{"compound": "intermetallic Zr8FeIr3", "space_group": "C222", "method": "r2SCAN", "net spin moment [Bohr magnetons per atom]": 0.00}
{"compound": "N1 O1 P1", "space_group": "C2", "method": "PBE", "atomic volume [A^3/atom]": 18.6}
{"compound": "AgBiSeI2", "space_group": "Cmcm", "method": "r2SCAN+rVV10", "heat of formation [eV atom⁻¹]": -0.36}
{"compound": "CsSrI3", "space_group": "Imma", "system": "no spin", "method": "r2SCAN+U", "calculated electronic band gap [eV]": 4.51}
{"compound": "matlockite-type PbIF", "method": "DD-r2SCANH with spin-orbit coupling", "calculated electronic band gap [eV]": 3.06}
{"compound": "CoF3 (cobalt fluoride)", "space_group": "P42/mnm", "method": "r2SCAN+U", "calculated minimum direct band gap [eV]": 2.57}
{"compound": "MgRh2H6 (magnesium rhodium hydride)", "space_group": "I4/mmm", "system": "compare: mixture", "method": "PBEsol", "volume calculated with the PBEsol functional [A^3/atom]": 8.58, "E_form at the PBEsol level [eV atom⁻¹]": -0.139}
{"compound": "Ba2SrTeO6", "space_group": "R-3", "method": "HSE06", "calculated electronic band gap [eV]": 5.28}
{"compound": "KAlS2 (potassium aluminum sulfide)", "space_group": "Cmc21", "method": "HSEsol", "heat of formation [eV atom⁻¹]": -1.36}
{"compound": "Eu1 Os4 P2 Si2", "space_group": "I4/mmm", "method": "r2SCAN", "net spin moment [Bohr magnetons per atom]": 0.73}
{"compound": "elpasolite Cs2LiLuCl6", "method": "r2SCAN+rVV10", "heat of formation [eV atom⁻¹]": -2.52}
{"compound": "LiTlSe2 (lithium thallium selenide)", "space_group": "I-42d", "method": "PBE", "volumetric mass density [g/cm^3]": 5.43, "formation energy with respect to competing phases [meV per atom]": -2, "cohesive energy [eV atom⁻¹]": 2.84}
{"compound": "intermetallic Li7Sc2Zn3", "space_group": "P4/mmm", "method": "PBE", "volumetric mass density [g/cm^3]": 2.48, "formation energy with respect to competing phases [meV per atom]": 13, "cohesive energy [eV atom⁻¹]": 2.05, "N(E_F) [per eV per atom]": 0.56}
{"compound": "intermetallic Rh2CuGa", "space_group": "Fm-3m", "method": "r2SCAN", "heat of formation [eV atom⁻¹]": -0.41}
{"compound": "Cs3MnCl4 (cesium manganese chloride)", "space_group": "R-3m", "method": "r2SCAN+U", "net spin moment [Bohr magnetons per atom]": 0.00}
{"compound": "TlInBr2 (thallium indium bromide)", "space_group": "Amm2", "method": "AFQMC on cohesion (with the RPA's size correction)", "E_coh (AFQMC) [eV atom⁻¹]": 2.84, "ratio of the correlation contribution to the total cohesive energy [%]": 43}
{"compound": "Co1 Li1 O4 Sb1", "space_group": "Imma", "method": "r2SCAN", "maximum local moment m_max [μB]": 2.44, "spontaneous magnetization [T]": 0.00, "energetic preference for ferromagnetism over the lowest-lying alternative ordering [meV per magnetic atom]": -16}
{"compound": "LiRuB (lithium ruthenium boride)", "space_group": "Fdd2", "method": "r2SCAN", "heat of formation [eV atom⁻¹]": -0.27}
{"compound": "MnFeF6 (manganese iron fluoride)", "space_group": "C2/m", "method": "r2SCAN+U", "calculated electronic band gap [eV]": 1.25}
{"compound": "ScHBrCl", "space_group": "P63mc", "method": "HSE06", "calculated minimum direct band gap [eV]": 3.96}
{"compound": "intermetallic La5Ir2", "space_group": "C2/c", "method": "PBE", "net spin moment [Bohr magnetons per atom]": 0.00}
{"compound": "LaPrN2", "space_group": "P3m1", "method": "r2SCAN", "volumetric mass density [g/cm^3]": 6.00}
{"compound": "Cs3HgMn2Cl9 (cesium mercury manganese chloride)", "space_group": "R-3m", "method": "r2SCAN+U+rVV10", "calculated minimum direct band gap [eV]": 2.95}
{"compound": "B1 Na1 O2", "space_group": "Pna21", "method": "r2SCAN", "compression modulus [GPa]": 159}